r²SCAN run on HfZr₂Ru₅Si₂ (P4/mbm, #127) finished: DOS at EF with SOC = 0.19 per eV per atom, cohesive energy with SOC = 6.53 eV/atom
r2SCAN+rVV10 run on Nb₂VTe₄Se₂ (P3m1, #156) finished: DOS at EF with SOC = 0.42 per eV per atom
r²SCAN run on Hf₂NiIr (P2₁/m, #11) finished: DOS at EF with SOC = 0.65 per eV per atom, cohesive energy with SOC = 6.53 eV/atom
r²SCAN run on Sc₄C₂SbS (P-6m2, #187) finished: DOS at EF with SOC = 0.16 per eV per atom